Simulation summary

rhombohedral ordered Mg0.5Zn0.5Se (R3m) / DFT-LDA / E_f -0.9 eV/atom
monoclinic Cd3HgZn2Se6 (Cm) / LAK (remark: doubtful: it includes the strain energy of another functional's geometry) / E_f -0.7 eV/atom
rhombohedral TaSi4C3Ge2 (R3m) / optB88-vdW / E_f 0.1 eV/atom
Pb6SSe3Te2 (P3m1) / DFT (PBEsol) / E_f -0.5 eV/atom
CoNiGeSi (P21/m) / PET-OMat-S (machine-learned potential) / E_f -0.4 eV/atom
cinnabar-phase HgSe (P3121) / PET-OMAD-S (machine-learned potential) / E_f -0.1 eV/atom; vs experimental value: HgSe (sphalerite, F-43m): formation enthalpy -58.6 kJ/mol, or -0.304 eV/atom
tetragonal Ta2Zr3CN4 (I4/mmm) / r2SCAN meta-GGA (remark: doubtful: it includes the strain energy of another functional's geometry) / E_f -1.4 eV/atom
triclinic Zn4ZrGeSi2N8 (P1) / PW91 (remark: doubtful: it includes the strain energy of another functional's geometry) / E_f -0.6 eV/atom